Simulation summary

interstitial Ag in amorphous Ga2O3, charge q = +1, E_F − E_VBM = E_g/2, mean of the per-cell minimum-energy sites | DD-PBE0 on r2SCAN geometries (remark: not checked against measurements; a learned potential made the glass) | solution energy with a gas-phase Ag atom as reference: -2.66 eV
platinum dialuminide in Fm-3m, substitutional Ti on the Al site, chemical potentials bounded by the elemental phases or spontaneous vacancy formation, competing compounds not considered | r2SCAN meta-GGA (remark: not checked against measurements) | solution energy of Ti under Pt-rich conditions, relative to bulk Ti: -1.00 eV | solution energy of Ti under Al-rich conditions, relative to bulk Ti: 0.45 eV
interstitial P in amorphous Ta50C25N25, largest interstitial voids as initial sites, relaxed, arithmetic mean over sites | PBEsol on r2SCAN geometries (remark: not checked against measurements; a learned potential made the glass; the glass settled further at some sites) | solution energy relative to bulk P: 0.09 eV
tungsten mononitride in Pm-3m, Ar bound to the N vacancy, Ar coordinated by 4 W and 8 N, vacancy formation energy included, Ar referenced to Ar gas and removed N to elemental N | PBEsol on rescaled r2SCAN geometries (remark: not checked against measurements) | dissolution energy neglecting zero-point vibrations: 8.49 eV | solution energy E_sol with r²SCAN ZPE: 8.54 eV
an extra Be atom in amorphous Mo2C, relaxed from the largest voids, mean over sites | RPBE on r2SCAN geometries (remark: not checked against measurements; a learned potential made the glass) | solution energy relative to bulk Be: -0.18 eV
interstitial Ir in amorphous La2Hf2O7, charge q = +3, E_F − E_VBM = E_g/2, mean of the per-cell minimum-energy sites | r2SCAN+rVV10 on r2SCAN geometries (remark: not checked against measurements; a learned potential made the glass; the glass settled further in some cells) | solution energy relative to bulk Ir: 3.71 eV | solution energy with a gas-phase Ir atom as reference: -3.87 eV
ruthenium monosilicide in Pm-3m, substitutional Y on the Ru site | PBEsol on r2SCAN geometries (remark: not checked against measurements; may not be converged with the cell's size) | solution energy of Y relative to bulk Y and bulk Ru: 3.57 eV
interstitial Ag in amorphous Si2N2O, charge q = +1, E_F − E_VBM = E_g/2, mean of the per-cell minimum-energy sites | DD-PBE0 on r2SCAN geometries (remark: not checked against measurements; a learned potential made the glass; the guest binds to a flaw of the glass in some cells) | solution energy with a gas-phase Ag atom as reference: -0.97 eV
dipalladium silicide in P-62m, substitutional Ag on the Si site, most favorable crystallographically distinct site, rich conditions limited only by the pure elements or spontaneous vacancies, no other intermetallics or compounds included | PBEsol on r2SCAN geometries (remark: not checked against measurements) | solution energy of Ag under Pd-rich conditions, relative to bulk Ag: 0.02 eV | solution energy of Ag under Si-rich conditions, relative to bulk Ag: 2.32 eV
titanium trialuminide in I4/mmm, substitutional Be on the Ti site, chemical potentials bounded by the elemental phases or spontaneous vacancy formation, competing compounds not considered | PBEsol on r2SCAN geometries (remark: not checked against measurements) | solution energy of Be under Ti-rich conditions, relative to bulk Be: 2.97 eV | solution energy of Be under Al-rich conditions, relative to bulk Be: 1.35 eV
Ta5N6 in P6_3/mcm, substitutional Ni on the N site | optB86b-vdW on r2SCAN geometries (remark: not checked against measurements) | heat of solution of nickel (references: bulk Ni, N2): 3.13 eV
titanium(IV) carbide in Fm-3m, He bound to the C vacancy, He coordinated by 6 Ti and 12 C, vacancy formation energy included, He referenced to He gas and removed C to elemental C | r2SCAN meta-GGA (remark: not checked against measurements) | dissolution energy neglecting zero-point vibrations: 2.77 eV | dissolution energy including zero-point vibrational energy: 2.82 eV